Simulation summary

HISS run on 4H-SiC, S incorporated on the C sublattice (SC), on the hexagonal site of C, net spin 1 μB at charge +1 and 0 μB at charge 0 (remark: such values missed their lab check) finished: vertical photoionization energy (electron release from charge 0) = 1.18 eV, vertical emission energy if radiative (hole capture at charge 0) = 2.50 eV, vertical photoionization energy (hole release from charge +1) = 3.64 eV
r2SCAN+rVV10 run on initially bare AlN(10-10), after adsorbing 13.0 F per nm², 0.93 nm² cell (remark: a rebuilt layer, which a real surface needn't reach; not fully relaxed) finished: mean Bader charge (added F bonded to 2 Al) = -0.91 e, mean F-Al bond length (added F bonded to 2 Al) = 1.811 Å
PBEsol ΔSCF on HSE06 geometries run on monoclinic HfO2(001) on amorphous SiO2, Hf atom (bonded to 2 H at 1.92 to 2.00 Å and 6 O at 2.09 to 2.57 Å; bonded to the added H; 1.3 Å into the monoclinic HfO2 from the interface) at an O vacancy with added 2 H (charge -2; 1.2 Å into the monoclinic HfO2 from the interface) in a stack (remark: atoms' shifts narrowly missed their lab check; one small model of the interface; the frozen core made Hf's shifts 21% too large in test molecules) finished: core-level Hf 4f binding-energy shift (relative to the same atom without the defect) = -2.19 eV, initial-state part of the Hf 4f shift (relative to the same atom without the defect) = -1.38 eV, final-state (screening) part of the Hf 4f shift (relative to the same atom without the defect) = -0.81 eV
r2SCAN ΔSCF on r2SCAN+rVV10 geometries run on hydroxylated monoclinic HfO2(-111), with 2.3 terminal OH and 2.3 bridging OH per nm², Si atom (bonded to 2 H and 2 N, and to O of the surface) of intact adsorbed SiH2(NHtBu)2, coverage 0.76 per nm² (remark: its lab check passed, but had no case like this) finished: core-level Si 2p3/2 binding energy (from the vacuum level of the adsorbate-free surface, calibrated to one measured line) = 105.84 eV